La$_2$ZnCrO$_6$ in R-3, #148, (11-20) surface plane, slab thickness = 8.3 Å by HSEsol => IP 6.38 eV
RbYTl$_2$Cl$_6$ in R3, #146, neutral v$_{Tl}$ defect (site 2 of 2), 30-atom supercell, elemental reference states by r²SCAN (remark: doubtful: it includes the strain energy of another functional's geometry) => E$_{form}$ 2.90 eV